{"compound": "3C-SiC", "space_group": "F-43m", "system": "Ta on C's site, charge +1, Ta relaxed off the site, no free-carrier scattering, 1e20 defects/cm³", "method": "PBEsol (partly with r²SCAN force constants) + T-matrix and Boltzmann transport", "remark": "the same calculation in r2SCAN missed its lab check on dopants that give free carriers; the defect's scattering is probably a little low; from a small supercell, whose images affect the defect strongly", "average phonon-defect relaxation rate 1/τ at 2 THz, force-constant change only [ns⁻¹]": 0.40, "average phonon-defect relaxation rate 1/τ at 3 THz, force-constant change only [ns⁻¹]": 2.6, "average phonon-defect relaxation rate 1/τ at 4 THz, force-constant change only [ns⁻¹]": 12, "average phonon-defect relaxation rate 1/τ at 6 THz, force-constant change only [ns⁻¹]": 230, "average phonon-defect relaxation rate 1/τ at 8 THz, force-constant change only [ns⁻¹]": 190, "average phonon-defect relaxation rate 1/τ at 12 THz, force-constant change only [ns⁻¹]": 140}
{"compound": "Mg-Sn co-doped wurtzite AlN with 12.5% Mg and 12.5% Sn on the cation sites", "system": "zero stress, one Al36Mg6Sn6N48 special quasirandom structure (SQS)", "method": "DFT (LDA)", "open-circuit LA velocity along c, vL^D [km s⁻¹]": 9.30}
{"compound": "S adatom on the Se side of free-standing monolayer Janus 2H-MoSSe", "method": "dielectric-dependent range-separated hybrid r²SCAN", "remark": "a charge is only barely stable", "stable charge state at midgap Fermi level [e]": 0.00, "most positive thermodynamically stable charge [e]": 0.00, "most negative stable charge state [e]": -1}
{"compound": "inward hopping of H at the Al termination of Al3Ti(110)", "system": "1.4 H nm⁻², initial state: lowest-energy site ≤ 2.15 Å deep, final state: lowest-energy site 2.15–4.3 Å deep", "method": "RPBE on rescaled rev-vdW-DF2 geometries", "remark": "not checked against measurements", "effective barrier for the overall process, ZPE not included [eV]": 0.18}
{"compound": "bixbyite diindium trioxide", "system": "vacancy–N defect pair (VIn–NO), charge +2, C1 symmetry, local vibrational mode: the 3rd highest of 3 found about its light atoms", "method": "HSE06 at r²SCAN's lattice", "remark": "its lab check passed, but had no case like this; the defect has a further local mode, which wasn't calculated", "mode frequency (harmonic) [cm-1]": 839}
{"compound": "gaseous TaCl3", "system": "name: tantalum trichloride", "method": "PBE0-D3(BJ)//ωB97X-D3(BJ)", "remark": "a ground state's spin is unsure", "singlet-to-triplet electronic energy change [eV]": -0.03}
{"compound": "Na2Li5Sn4", "space_group": "R-3m", "system": "r2SCAN structure", "method": "DFT-PBEsol", "ρλ along the a axis at constant λ [×10⁻¹⁶ Ω m²]": 25.4, "ρλ along the c axis at constant λ [×10⁻¹⁶ Ω m²]": 340, "ratio λ/⟨σ⟩ of mean free path to direction-averaged conductivity (constant λ) [×10⁻¹⁶ Ω m²]": 36.7}
{"compound": "gallium monophosphide", "system": "Cl-for-P substitution (ClP), +2 charge state, 1 × 10²⁰ defects per cm³, excluding phonon scattering by free carriers", "method": "HSE06 (partly with r²SCAN force constants) + T-matrix and Boltzmann transport", "remark": "the same calculation in r2SCAN missed its lab check on dopants that give free carriers; the defect's scattering is probably a little low", "average phonon-defect relaxation rate 1/τ at 0.5 THz, force-constant change only [ns⁻¹]": 0.032, "average phonon-defect relaxation rate 1/τ at 1 THz, force-constant change only [ns⁻¹]": 0.67, "average phonon-defect relaxation rate 1/τ at 1.5 THz, force-constant change only [ns⁻¹]": 6.4, "average phonon-defect relaxation rate 1/τ at 2 THz, force-constant change only [ns⁻¹]": 91, "average phonon-defect relaxation rate 1/τ at 3 THz, force-constant change only [ns⁻¹]": 41}